Ir(Me-amd)(CO)2 adsorbed on Ir(111) precovered with 6.2 CH3 per nm², 1.61 nm² cell, Me-amd: N,N'-dimethylacetamidinate; rev-vdW-DF2 (remark: a rough estimate, and no saddle); energy to press the molecule through the layer, relative to the gas 0.40 eV
Al(N(CH3)2)3 adsorbed on Al/Sc-terminated Al3Sc(111) precovered with 2.0 acac per nm², 2.03 nm² cell, acac: acetylacetonate; optB88-vdW//rev-vdW-DF2 (remark: a rough estimate, and no saddle; the path's top lies elsewhere); energy to press the molecule through the layer, relative to the gas 0.04 eV